Computed values

amorphous InGaZnO<sub>4</sub>, In atom (bonded to 5 O; to 6 O without the defect; 2.81 Å from the defect) at an O vacancy holding one H (charge -1; as H on metal; the missing O was bonded to 1 In, 1 Ga and 1 Zn; nearest metals In at 1.5 Å, Ga at 1.6 Å, Ga at 2.6 Å, Ga at 3.5 Å and Ga at 3.6 Å) | DFT-r2SCAN (remark: such values missed their lab check, which had only other elements; a learned potential made the glass; the structure isn't a minimum in HSE06; metals trap two of the electrons, and in HSE06 such forms are almost never as stable as charge +1) | quadrupole coupling constant C_Q of ¹¹⁵In 311 MHz | asymmetry parameter η of the electric field gradient tensor 0.22